At the r²SCAN level, Bi2RuTiO6 [R-3m] shows an enthalpy of formation of -1.6 eV per atom. At the PET-OMat-S (machine-learned potential) level, ZnCd4S4Se [P1] shows an enthalpy of formation of -0.7 eV per atom. At the WC level, Cs2TaOI5 [I4mm] (remark: doubtful: it includes the strain energy of another functional's geometry) shows an enthalpy of formation of -1.4 eV per atom. According to HSE, TlLiIrCl6 [P312] (remark: doubtful: it includes the strain energy of another functional's geometry) has an enthalpy of formation of -0.9 eV per atom. According to r²SCAN, LiAlSnSe4 [I-4] has an enthalpy of formation of -0.9 eV per atom. At the TM level, Zn5HgSiO8 [Immm] (remark: doubtful: it includes the strain energy of another functional's geometry) shows an enthalpy of formation of -1.5 eV per atom. At the LDA level, HfTiVS6 [P3m1] (remark: doubtful: it includes the strain energy of another functional's geometry) shows an enthalpy of formation of -1.3 eV per atom. At the GGA-PBEsol level, Rb2SrSn2Te4 [C2/m] shows an enthalpy of formation of -0.9 eV per atom. When H3PO4 (P21/c) is measured, the formation enthalpy is -306.2 kcal/mol, or -1.66 eV/atom (relative to white phosphorus). At the rev-vdW-DF2 level, H3PO4 [Cm] shows an enthalpy of formation of -1.6 eV per atom. At the LDA level, Fe2Ni9As [P4/mmm] (remark: doubtful: it includes the strain energy of another functional's geometry) shows an enthalpy of formation of -0.1 eV per atom. According to r²SCAN+SOC, Ir2Rh4Al3Sn3 [Pmmm] (remark: doubtful: it includes the strain energy of another functional's geometry) has an enthalpy of formation of -0.6 eV per atom. At the GGA-PBEsol level, FePt2Ge [Fm-3m] shows an enthalpy of formation of -0.1 eV per atom. According to r²SCAN, Y6IrTeSe [P-62c] has an enthalpy of formation of -1.0 eV per atom. According to HSE, Ga4SnSb2Se [I-42m] has an enthalpy of formation of -0.3 eV per atom. According to PET-OMat-S (machine-learned potential), TiNb2Sn [P42/mmc] has an enthalpy of formation of -0.2 eV per atom. At the HSE level, Ti3C2 [P-3m1] shows an enthalpy of formation of -0.9 eV per atom. At the MACE-MPA-0 (machine-learned potential) level, BeZnTe2 [I-42d] shows an enthalpy of formation of -0.4 eV per atom. At the SOGGA level, Sr2AgO2Br [R-3m] shows an enthalpy of formation of -2.0 eV per atom. At the r²SCAN level, MgGa2GeO6 [R-3] shows an enthalpy of formation of -2.2 eV per atom. At the LDA level, TiRuIr2 [P4/mmm] (remark: doubtful: it includes the strain energy of another functional's geometry) shows an enthalpy of formation of -0.5 eV per atom. According to LDA, NbTaCo3Ir [R3m] (remark: doubtful: it includes the strain energy of another functional's geometry) has an enthalpy of formation of -0.3 eV per atom. According to r²SCAN, Ge2MgSSe2 [P-3m1] has an enthalpy of formation of -0.5 eV per atom. According to PET-OMat-S (machine-learned potential), PbCdSnSe3 [Imm2] has an enthalpy of formation of -0.5 eV per atom. At the PET-OMat-S (machine-learned potential) level, Ni8Sb2P [C2/m] shows an enthalpy of formation of -0.2 eV per atom. According to GGA-PBEsol, FeAu5Ag2 [I4/mmm] has an enthalpy of formation of 0.0 eV per atom. According to r²SCAN, K2ScTlBr6 [R3] (remark: doubtful: it includes the strain energy of another functional's geometry) has an enthalpy of formation of -1.9 eV per atom. At the LDA level, MgAu2Ga [Fm-3m] shows an enthalpy of formation of -0.4 eV per atom. At the LAK level, MoWIr4Ga2 [P4/mmm] (remark: doubtful: it includes the strain energy of another functional's geometry) shows an enthalpy of formation of -0.4 eV per atom. According to rev-vdW-DF2, Zr2HfS2Se4 [P3m1] has an enthalpy of formation of -1.5 eV per atom. According to HSE, Mn3Ir13 [Amm2] (remark: not the ground state; doubtful) has an enthalpy of formation of -0.1 eV per atom. At the r²SCAN level, Au4Ga4TeSe7 [Pm] (remark: doubtful: it includes the strain energy of another functional's geometry) shows an enthalpy of formation of -0.4 eV per atom. According to PET-MAD-S 1.6 (machine-learned potential), Na5InF8 [R-3m] (relaxed from C2/m) has an enthalpy of formation of -2.9 eV per atom.